Cd3PbSSe2Te (Cm, monoclinic) | r2SCAN meta-GGA | hole mass (harmonic mean over directions): 0.762 m_e
Br8HfZr (P2, monoclinic) | r2SCAN+D3(BJ) (remark: doubtful) | hole mass (harmonic mean over directions): 1.383 m_e
Mg2P3SbSi2 (C2, monoclinic) | r2SCAN meta-GGA | hole mass (harmonic mean over directions): 0.320 m_e
Br2Ca2O2Zn (C2/m, monoclinic) | r2SCAN meta-GGA | hole mass (harmonic mean over directions): 1.348 m_e
BiF2S2Sb (Pmn2_1, orthorhombic) | HSE06+D3(BJ) | hole mass (harmonic mean over directions): 0.636 m_e | highest zone-centre vibration of the computed cell: 363.5 cm⁻¹
Cs2KRbSe2 (P-4m2) | PBEsol+D3(BJ) | hole mass (harmonic mean over directions): 1.831 m_e
CaCu2SiTe4 (I-42m, tetragonal) | DFT-LDA | hole mass (harmonic mean over directions): 0.440 m_e
HgCdZn2Te4 (P-4m2) | r2SCAN meta-GGA | hole mass (harmonic mean over directions): 0.166 m_e
InB4PSb4 (I-4) | r2SCAN meta-GGA | hole mass (harmonic mean over directions): 0.219 m_e
CaMg3Te4 (P-43m, cubic) | DFT (PBEsol) (remark: doubtful) | hole mass (harmonic mean over directions): 0.625 m_e
CdHgSTe3Zn2 (Amm2, orthorhombic) | rSCAN | hole mass (harmonic mean over directions): 0.166 m_e
LaMgNS (P4/mmm, tetragonal) | WC (remark: doubtful: the gap is so narrow that the bands may be inverted) | hole mass (harmonic mean over directions): 0.514 m_e
CaIn2Se4 (I422, tetragonal) | r2SCAN+D3(BJ)-ATM | hole mass (harmonic mean over directions): 0.624 m_e
HgS3TeZn3 (Cm, monoclinic) | r2SCAN meta-GGA (remark: doubtful) | hole mass (harmonic mean over directions): 0.310 m_e
AlInS3 (R3m, rhombohedral) | rev-vdW-DF2 (remark: doubtful: two programs disagree under rev-vdW-DF2) | hole mass (harmonic mean over directions): 1.552 m_e
AlGa3NP3 (Pm, monoclinic) | r2SCAN meta-GGA | hole mass (harmonic mean over directions): 0.310 m_e | energy of mixing from Ga3AlP4 and Ga3AlN4 in the Pm structure: 132.4 meV/atom
CdHg2S4Zn (Cm, monoclinic) | DFT (PBEsol) | hole mass (harmonic mean over directions): 0.133 m_e | shear modulus (Hill average): 19.61 GPa | Young's modulus (Hill average): 53.39 GPa | highest zone-centre vibration of the computed cell: 311.2 cm⁻¹ | Poisson's ratio (Hill average): 0.361 | longitudinal speed of sound in a polycrystal: 3.801 km/s
PbZn3SeTe3 (Pmm2) | EV93 | hole mass (harmonic mean over directions): 0.659 m_e
CsKSe (F-43m, cubic) | DFT (PBEsol) | hole mass (harmonic mean over directions): 2.057 m_e | shear modulus (Hill average): 5.24 GPa | Young's modulus (Hill average): 14.12 GPa | elastic constant C11: 25.97 GPa | elastic constant C12: 10.13 GPa
ZnAl2HfN4 (I-42m) | HSE06 hybrid DFT (remark: doubtful) | hole mass (harmonic mean over directions): 1.613 m_e
Cd2MgSSeTe (Cm, monoclinic) | r2SCAN meta-GGA (remark: doubtful) | hole mass (harmonic mean over directions): 0.377 m_e
AlAs2GaIn2Sb2 (Pm, monoclinic) | r2SCAN meta-GGA (remark: doubtful: the gap is so narrow that the bands may be inverted) | hole mass (harmonic mean over directions): 0.071 m_e
Ag2Cl6Hf (R-3, rhombohedral) | r2SCAN meta-GGA | hole mass (harmonic mean over directions): 2.342 m_e
Li2S4SiZn (Pmn2_1, orthorhombic) | MGGAC (remark: doubtful) | hole mass (harmonic mean over directions): 1.395 m_e